Computed values

| formula | symmetry | theory | bulk/shear modulus ratio | longitudinal acoustic velocity [km/s] | S-wave velocity VS [km/s] | average sound velocity [km/s] | Debye temperature [K] | minimum lattice thermal conductivity [W/m-K] |
|---|---|---|---|---|---|---|---|---|
| cubic scandium chromite (ScCrO₃) | P2₁3 | r²SCAN+U | 2.01 | 8.69 | 4.75 | 5.30 | 714 | 2.1 |